Calculated properties

compound & space group & case & functional & remark & E_surf [J m⁻²] & experimental value \\
\hline
Y16Al15RhO48 & P-1 & (112) surface & r2SCAN meta-GGA & - & 1.68 & - \\
B1 ZnSe & - & (2 1 1) surface plane & r2SCAN meta-GGA & perhaps lowered by a distortion & 0.22 & ZnSe (F-43m): surface energy = 0.6 J/m² ((110) face, fracture energy, fracture experiments) \\
Co2B & I4/mcm, tetragonal & (1 1 1) surface plane & r2SCAN meta-GGA & - & 2.87 & - \\
Mg3V2O8 & Cmce, orthorhombic & (1 3 0) surface plane & r2SCAN+rVV10 & - & 1.14 & - \\
Sc2MnNi3 & P63/mmc, hexagonal & (10-11) surface plane & r2SCAN meta-GGA & - & 1.93 & - \\
Ag2BeGeS4 & I-42m & (112) surface & r2SCAN meta-GGA & may be polar & 0.50 & - \\
TiRh2Cu & Fm-3m, cubic & (1 0 0) surface plane & r2SCAN+rVV10 & - & 2.61 & - \\
LaTiSbO6 & P312, trigonal & (0001) surface plane & r2SCAN meta-GGA & perhaps lowered by a distortion & 1.18 & - \\
Sr14Nb6O29 & P1, triclinic & (0 1 1) surface plane & r2SCAN meta-GGA & - & 0.86 & - \\
Mg2CdZn2Se5 & I-4m2, tetragonal & (1 0 1) surface plane & r2SCAN+rVV10 & - & 0.64 & - \\
Mg4Ti5TaO16 & P1, triclinic & (0 1 0) surface plane & r2SCAN meta-GGA & may be polar & 1.39 & - \\
Mg2SnSiN4 & I-42m, tetragonal & (1 1 1) surface plane & r2SCAN meta-GGA & may be polar & 2.26 & - \\
MgNi27Si26 & Pm-3m, cubic & (2 1 1) surface plane, non-spin-polarized & r2SCAN meta-GGA & perhaps lowered by a distortion & 0.72 & - \\
ZnAl10O16 & R3m, rhombohedral & (0001) surface plane & r2SCAN meta-GGA & - & 1.25 & - \\
Hf6RuPb2 & P-62m, hexagonal & (21-30) surface plane & r2SCAN meta-GGA & - & 1.53 & - \\
LaPd2In2 & P21/m & (102) surface & r2SCAN meta-GGA & - & 1.01 & - \\